First-principles data

HSE06 gives B5N3PAs (space group Imm2) (shear strain of +2.25% between the [001] and [100] directions) a calculated smallest direct gap of 1.198 eV, an energy relative to the unstrained cell of 3.375 meV/atom and a shear stress of 5.848 GPa.

HSE06 predicts that PdKCsC2 (space group P3m1) has a calculated smallest direct gap of 2.506 eV.

HSE06 predicts that aluminum niobate (space group Cmmm) (+2% (100) biaxial strain, out-of-plane dimension fixed) has a calculated smallest direct gap of 3.153 eV, an energy relative to the unstrained cell of 14.56 meV/atom and a mean in-plane stress, positive in tension of 11.41 GPa.

M08-SO predicts that LaSeO3F (space group P-1) has a calculated smallest direct gap of 8.199 eV.